Calculated properties

ordered Sr₀.₅Ca₁.₅GeO₄ [Pm], using the SrCa₃Sn₂O₈ cell parameters
functional: hybrid DFT (HSE06)
calculated E_g^dir: 3.979 eV

ordered TlGaS₁.₅Se₀.₅ [Cm]
functional: rVV10
calculated E_g^dir: 1.530 eV